Computed values

In4PNSb2 in Amm2 was studied in GGA-PBEsol, where its density of states within about 0.2 eV of the Fermi level equals 0.313 states/eV per atom, its shear modulus (Hill average) equals 12.66 GPa, its Young's modulus (Hill average) equals 35.37 GPa, its Poisson's ratio (Hill average) equals 0.397, its Vickers hardness (empirical estimate) equals 1.912 GPa and its longitudinal speed of sound in a polycrystal equals 3.560 km/s. Within LDA (VWN)+SOC, intermetallic CaLuRh2 in P4/mmm (remark: doubtful) is found to have a density of states within about 0.2 eV of the Fermi level of 0.397 states/eV per atom and a mean Fermi velocity of 6.245 10⁵ m/s. the strontium cobalt gallium germanide Sr2Co2GaGe in P4mm (on the lattice of Sr2Ir2GaGe) was studied in PBEsol+SOC, where its density of states within about 0.2 eV of the Fermi level equals 0.778 states/eV per atom, its largest spin moment on one atom equals 0.382 μB and its largest orbital moment on one atom, in size equals 0.014 μB. Within r²SCAN-L, ordered Ba0.5Sr0.5F in R-3m (+1.5% biaxial strain in the (0001) plane) is found to have a density of states within about 0.2 eV of the Fermi level of 0.258 states/eV per atom, an energy relative to the unstrained cell of 1.965 meV/atom and a mean in-plane stress, positive in tension of 1.027 GPa. Within GGA-PBEsol, D022 NbAl3 in I4/mmm is found to have a density of states within about 0.2 eV of the Fermi level of 0.164 states/eV per atom and a mean Fermi velocity of 2.928 10⁵ m/s. intermetallic MgYZn2In in I-4m2 was studied in HSE, where its density of states within about 0.2 eV of the Fermi level equals 0.433 states/eV per atom. Within DFT-LDA, intermetallic ScHf3Ti2 in P-62m is found to have a density of states within about 0.2 eV of the Fermi level of 0.891 states/eV per atom. Within r²SCAN+SOC, the copper tin telluride Cu2SnTe3 in Imm2 (+1% biaxial strain in the (010) plane) is found to have a density of states within about 0.2 eV of the Fermi level of 0.099 states/eV per atom, an energy relative to the unstrained cell of 1.678 meV/atom and a mean in-plane stress, positive in tension of 0.931 GPa.